Computed values

| Formula | Space group | Case | Theory | Remark | Result |
|---|---|---|---|---|---|
| H-terminated Si(100)-(2×1) (one H per dimer atom) | - | band of the bend of CH bonded to two C and Hf (mixed with the rock of CH3 bonded to N; the 3rd highest in wavenumber of 6 such; 2 modes per cell) at the reacting site after the step Si-H* + HfCp(NMe2)3 → Si-Hf(C5H5)(NMe2)2* + HNMe2, 1.2 nm² cell | GGA-PBEsol | the product may have lower forms | intensity-weighted harmonic frequency ΣI_iω_i/ΣI_i 1035 cm-1 |
| (0001) surface of β-Si3N4 bearing 6.0 NH2 and 6.0 NH per square nanometer | - | band of the rock of NH2 bonded to Si (the 3rd highest in wavenumber of 3 such; one mode per cell) at the reacting site after the step N-H* + Hf(NMe2)4 → N-Hf(NMe2)3* + HNMe2, 1.5 nm² cell | GGA-PBEsol | such values missed their lab check in r2SCAN+rVV10; the product may have lower forms; less sure, as it couples to atoms that were held | harmonic frequency ω 788 cm-1 |
| monoclinic ZrO2 | P21/c | Nb on Zr's site next to interstitial H, charge 0, C1 symmetry, local vibrational mode: the highest of 3, mainly a stretch of Nb-H | RPBE at r2SCAN's lattice | - | harmonic frequency ω 1824 cm-1 |
| 4H-carborundum | - | Mg_Si-H_i complex, 4H polytype, charge 0, C1 but nearly Cs symmetry, local vibrational mode: the highest of 3, mainly a stretch of C-H | r²SCAN | a nearby empty level may soften the modes too much; rough, as the stretch pulls hard on its neighbours | harmonic frequency ω 3200 cm-1; harmonic frequency calculated in the 96-atom host supercell with one k-point 3144 cm-1; harmonic wavenumber with deuterium substituted for the hydrogen atom of the defect 2337 cm-1; wavenumber ν̃ in the harmonic approximation (C-13 rather than C-12 at a site 1.08 Å away from the defect's H) 3193 cm-1 |
| monoclinic hafnium(IV) oxide | P21/c | Sn_Hf-N_i complex, charge +2, C1 symmetry, local vibrational mode: the highest of 2 | HSE06 at r2SCAN's lattice | its lab check passed, but had no case like this | harmonic frequency ω 1190 cm-1 |
| α-quartz SiO2 | P3221 | C on Si's site next to a vacancy of Si, charge -4, C1 symmetry, local vibrational mode: the 2nd highest of 2 | PBEsol at r2SCAN's lattice | its lab check passed, but had no case like this; the structure may be metastable in r2SCAN; may lie within the host's longitudinal optical band | harmonic frequency ω 1245 cm-1 |
| sapphire (aluminum(III) oxide) | - | Y_Al-H_i complex, charge +1, C1 symmetry, local vibrational mode: the 2nd highest of 3, a bend or wag of H across its bond to O | RPBE at r2SCAN's lattice | - | harmonic frequency ω 1233 cm-1 |
| Ge(001)-2×1 with all other surface sites capped by H | - | band of the symmetric Ge-H stretch of GeH3 bonded to Ge (one mode per cell) at the reacting site before the step GeH3* → GeH* + H2(g) (at the two atoms of one dimer (Ge-GeH3 and Ge-H)), 2.6 nm² cell | r2SCAN+rVV10 | - | harmonic frequency ω 2119 cm-1; anharmonic frequency (Morse estimate) 2041 cm-1; harmonic wavenumber with deuterium substituted for hydrogen 1502 cm-1 |
| GaN(0001) with 0.75 ML NH2 and 0.25 ML NH3 on the top-layer Ga atoms | - | band of the N-H stretch of hydrogen-bonded NH2 bonded to Ga (3 modes per cell), 1.0 nm² cell | rev-vdW-DF2 | the slab has an unscreened polarization field | intensity-weighted harmonic frequency ΣI_iω_i/ΣI_i 3207 cm-1 |
| β-gallium sesquioxide | - | point defect C_O, charge 0, at a 3-fold site of O, Cs symmetry, local vibrational mode: the only one | RPBE at r2SCAN's lattice | its lab check passed, but had no case like this; may lie within the host's longitudinal optical band | harmonic frequency ω 820 cm-1 |
| gaseous ReCl3 | - | name: rhenium trichloride | ωB97X-D3(BJ) | - | ω_1 (harmonic, 6 modes in ascending order) 40 cm-1; ω_2 (harmonic, 6 modes in ascending order) 80 cm-1; ω_3 (harmonic, 6 modes in ascending order) 133 cm-1; ω_4 (harmonic, 6 modes in ascending order) 390 cm-1; ω_5 (harmonic, 6 modes in ascending order) 408 cm-1; ω_6 (harmonic, 6 modes in ascending order) 418 cm-1 |
| gaseous SiHFBr | - | name: bromofluorosilyl radical | ωB97X-D3(BJ) | - | ω_1 (harmonic, 6 modes in ascending order) 207 cm-1; ω_2 (harmonic, 6 modes in ascending order) 450 cm-1; ω_3 (harmonic, 6 modes in ascending order) 684 cm-1; ω_4 (harmonic, 6 modes in ascending order) 763 cm-1; ω_5 (harmonic, 6 modes in ascending order) 889 cm-1; ω_6 (harmonic, 6 modes in ascending order) 2198 cm-1 |